Calculated properties

Cu2LaO2Te2Y (P4mm)
functional: DFT-r2SCAN
remark: without LO-TO splitting
highest Γ-point phonon frequency: 443 1/cm

Ba4AlSbO8 (Cmmm)
functional: DFT-r2SCAN
calculated energy gap: 3.50 eV